Computed values

Ba₄ORbSb₃ in I4/mcm by DFT-r2SCAN → shear modulus G 17 GPa, Young modulus 42 GPa
As₄K₂SiZn₃ in C222 by DFT-r2SCAN → optical dielectric constant calculated with r2SCAN 8.23
GaLiS₂ in Pna2₁ by strained cells' stresses (r²SCAN) → AMSET input longitudinal modulus 80 GPa
MgTi3N4 in R-3m, spin-orbit: if heavy by r²SCAN with the coupling to phonons → γ (r2SCAN, with SOC correction if any) 8.20 mJ/(mol K²)
MgZnS2 in Pna21 by DFT-HSE06 → computed bandgap energy 3.96 eV
GaPt₃Y₄ in Pm by DFT-r2SCAN → enthalpy of formation -1.19 eV/atom
SrRh2Ga5 in Immm by DFT-r2SCAN → computed bandgap energy 0.00 eV
GaO₆Y₃ in Cmc2₁ by r²SCAN0 (remark: without LO-TO splitting) → top zone-centre optical mode 704 cm-1